| Compound | Space group | Functional | Remark | Heat of formation [eV/atom] |
|---|---|---|---|---|
| orthorhombic Ir<sub>2</sub>PtNi | Pmm2 | optB88-vdW | doubtful: it includes the strain energy of another functional's geometry | 0.0 |
| tetragonal Sc<sub>6</sub>Cu<sub>2</sub>Ga<sub>3</sub>Sn | I4mm | MACE-MPA-0 (machine-learned potential) | - | -0.5 |
| trigonal ordered Ga<sub>0.25</sub>Al<sub>0.75</sub>P<sub>0.25</sub>As<sub>0.75</sub> | P3m1 | MS1 | - | -0.6 |
| monoclinic Rh<sub>7</sub>Sn<sub>3</sub> | C2/m | PBEsol | - | -0.3 |